Hf2ZrPtS8 (P-1)
functional: rVV10
remark: doubtful: it includes the strain energy of another functional's geometry
energy of mixing from HfPtS4 and HfZrS4 in the C2/m structure: 29.53 meV/atom